First-principles data

Within r2SCAN+rVV10, the band of the bend of SiH bonded to Ge and two Si (mixed with the bend of SiH bonded to two Ge and Si; 2 modes per cell) on H-terminated Si0.5Ge0.5(100)-(2×1) (one H per dimer atom) (1.2 nm² supercell) (remark: one random arrangement of the alloy) is found to have an intensity-weighted average harmonic wavenumber of 621 cm⁻¹ and a harmonic freq. (deuterated, H → D) of 463 cm⁻¹. Within r2SCAN+rVV10, the reaction O-H* + O-MoCl4* → (O)2MoCl3* + HCl (later ligand exchange; following O-H* + MoCl5 → O-MoCl4* + HCl; the grafted Mo is bonded to one O and one OH of the surface) on OH-covered a-SiO2 with 4.1 OH nm⁻² (surface cell area 1.45 nm²) (remark: not checked against measurements; one patch of a glass that a learned potential made) is found to have a reaction energy ΔEr to the isolated products of 0.97 eV, a reaction energy to the adsorbed products, before desorption of 0.55 eV and a product desorption energy of 0.42 eV. gaseous HfCp2Me2 (name: bis(cyclopentadienyl)dimethylhafnium) was studied in ωB97M-V//ωB97X-D3(BJ) (remark: more diffuse functions might bind the anion more; the ion is at best metastable), where its Hf 5d character of the excess-electron orbital in the relaxed anion equals 52 %, its C 2p character of the excess-electron orbital in the relaxed anion equals 34 %, its H 1s character of the excess-electron orbital in the relaxed anion equals 4 %, its contribution from outside the free atoms' occupied shells to the extra electron's orbital in the optimised anion equals 7 % and its r_rms of the extra electron's orbital in the relaxed anion equals 2.2 Å. A substitutional Sb impurity at the Ga site in indium gallium zinc oxide (P2/m, #10) (Ga and Zn ordered in rows, charge +1, spin 1/2, about Cs symmetry, nucleus: Sb with 5 O at 1.94 to 2.15 Å, part of the defect and with the most spin) was studied in HSE (remark: this charge is never the stable one), where its f component of the site's PAW-sphere spin magnetisation equals 0.017 electrons.